MACE-MPA-0 (machine-learned potential) predicts that GeTiN2 (space group R-3m) (remark: without LO-TO splitting) has a highest Γ-point phonon frequency of 471 1/cm.
PET-OMat-S (machine-learned potential) predicts that hexagonal tungsten mononitride (space group P-6m2) (remark: without LO-TO splitting) has a highest Γ-point phonon frequency of 388 1/cm.